Computed values

Within rSCAN, Ag3AlGa2S6 (P31m) (P31m ordered phase, 33% dissimilar pairs) (remark: doubtful: it includes the strain energy of another functional's geometry) is found to have an energy relative to the P31m order with 67% unlike pairs of -0.310 meV/atom.